DFT results

According to ωB97M-V//ωB97X-D3(BJ), gaseous CuCp (name: (cyclopentadienyl)copper) (remark: a structure keeps a stray imaginary mode) has a Cu 4s share of the extra electron's orbital in the relaxed anion of 86 %, a share of the extra electron's orbital in the relaxed anion that lies outside the free atoms' occupied shells of 8 % and a root-mean-square radius of the extra electron's orbital in the relaxed anion of 2.3 Å.